r²SCAN predicts that the Ti2Ni(311) surface [Fd-3m, cubic] has a surface energy γ of 2.21 J/m2.

r²SCAN predicts that the Sr16AlRh7Ta8O48(001) surface [I4/m, tetragonal] has a surface energy γ of 1.41 J/m2.

r²SCAN predicts that the Tm3CdN(211) surface [Pm-3m, cubic] has a surface energy γ of 1.58 J/m2.

r²SCAN predicts that the NaCuTe(001) surface [P4/nmm, tetragonal] has a surface energy γ of 0.20 J/m2.

r²SCAN+rVV10 predicts that the (010) surface of NiB [Cmcm] (no spin) has a surface energy γ of 2.30 J/m2.

r²SCAN+rVV10 predicts that the WMo7F48(310) surface [Im-3m, cubic] has a surface energy γ of 0.03 J/m2.

r²SCAN+rVV10 predicts that the HfTi2O6(10-1) surface [C2/m, monoclinic] has a surface energy γ of 1.09 J/m2.

r²SCAN predicts that the Sr3Ga4O9(100) surface [P-1, triclinic] has a surface energy γ of 0.73 J/m2.

r²SCAN gives the Ta11MoSi24(20-1) surface [C2, monoclinic] a surface energy γ of 2.25 J/m2.

r²SCAN+rVV10 predicts that the tetraphosphorus hexaoxide(13-4) surface [P21/m, monoclinic] has a surface energy γ of 0.14 J/m2.

r²SCAN gives the anatase-type zirconium oxide(102) surface a surface energy γ of 1.22 J/m2. When ZrO2 (monoclinic, P21/c) is measured, the mean surface energy is 1.9 J/m² (surface enthalpy, derived from calorimetric data).

r²SCAN predicts that the (113) surface of Ti4MnRu3 [P4/mmm] has a surface energy γ of 2.78 J/m2.

r²SCAN gives the CoAlSi(010) surface [P21/m, monoclinic] (no spin) a surface energy γ of 1.70 J/m2.

r²SCAN predicts that the CaMgS2(10-11) surface [P3m1, trigonal] has a surface energy γ of 0.50 J/m2.

r²SCAN predicts that the MoCoB(101) surface [Pnma, orthorhombic] (no spin) has a surface energy γ of 3.80 J/m2.

r²SCAN predicts that the La16MnO16Se3S8(103) surface [Fmm2, orthorhombic] has a surface energy γ of 0.72 J/m2.

r²SCAN gives the (11-20) surface of LuRu3B2 [P6/mmm] a surface energy γ of 2.27 J/m2.

r²SCAN+rVV10 predicts that the D03 LaMg3(100) surface has a surface energy γ of 1.01 J/m2.

r²SCAN gives the Li2RhIn(331) surface [F-43m, cubic] a surface energy γ of 1.03 J/m2.

r²SCAN predicts that the Y15CoO16(O2)8(130) surface [Cm, monoclinic] has a surface energy γ of 1.01 J/m2.

r²SCAN gives the TiTa8(101) surface [I4/mmm, tetragonal] a surface energy γ of 2.58 J/m2.

r²SCAN gives the Sc4S5(001) surface [I4/m, tetragonal] a surface energy γ of 0.54 J/m2.

r²SCAN predicts that the ScRhSi2(112) surface [Pnma, orthorhombic] has a surface energy γ of 1.81 J/m2.

r²SCAN predicts that the Mg2TiIr3(10-12) surface [P-3m1, trigonal] has a surface energy γ of 2.22 J/m2.